Calculated properties

r2SCAN meta-GGA predicts that Sc3InGa2N6 (C2/c) has a density ρ of 5.938 g/cm³, an average nearest-neighbour interatomic distance of 2.178 Å, a lattice parameter along the a axis of 10.44 Å, a b of 9.386 Å, a c-axis length of 5.481 Å and a lattice parameter β (conventional cell) of 99.86 °. DFT (PBEsol) gives Sn<sub>2</sub>CdSe<sub>2</sub>Te (No. 5) (C2 chemical order, 50% hetero-pairs) a density ρ of 6.617 g/cm³, an average nearest-neighbour interatomic distance of 2.903 Å, a lattice parameter along the a axis of 7.342 Å, a b of 12.60 Å, a c-axis length of 7.326 Å and a lattice parameter β (conventional cell) of 109.7 °. DFT (PBEsol) predicts that Zn6PAs3 (R-3m) has a density ρ of 5.560 g/cm³, an average nearest-neighbour interatomic distance of 2.464 Å, a lattice parameter along the a axis of 8.117 Å, a c-axis length of 10.18 Å and an avg. NN distance at the Zn site (4 neighbors) of 2.506 Å. DFT (PBE) predicts that GaFe<sub>6</sub>Sb (No. 187) (ferromagnetic (0001) sheets with alternating magnetization) has a density ρ of 8.469 g/cm³ and an average nearest-neighbour interatomic distance of 2.526 Å. DFT (PBE) predicts that AlGa<sub>3</sub>P<sub>2</sub>Sb<sub>2</sub> (No. 38) has a density ρ of 4.469 g/cm³, an average nearest-neighbour interatomic distance of 2.492 Å, a lattice parameter along the a axis of 4.137 Å, a b of 8.276 Å, a c-axis length of 11.76 Å and an avg. NN distance at the Sb site (4 neighbors) of 2.632 Å. DFT (PBEsol) gives La2PdSi6 (Amm2) a density ρ of 5.138 g/cm³, an average nearest-neighbour interatomic distance of 2.527 Å, a lattice parameter along the a axis of 4.066 Å, a b of 3.958 Å, a c-axis length of 22.20 Å and an avg. NN distance at the Pd site (5 neighbors) of 2.426 Å. DFT (PBE) predicts that Ni<sub>3</sub>Co<sub>3</sub>Cu<sub>2</sub> (No. 99) has a density ρ of 8.884 g/cm³, an average nearest-neighbour interatomic distance of 2.492 Å, a lattice parameter along the a axis of 3.559 Å, a c-axis length of 7.081 Å and an avg. NN distance at the Cu site (12 neighbors) of 2.513 Å. DFT (PBE) gives Sc<sub>3</sub>GaO<sub>6</sub> (No. 146) a density ρ of 4.343 g/cm³, an average nearest-neighbour interatomic distance of 2.029 Å, a lattice parameter along the a axis of 5.297 Å, a c-axis length of 14.19 Å and an avg. NN distance at the Sc site (6 neighbors) of 2.141 Å.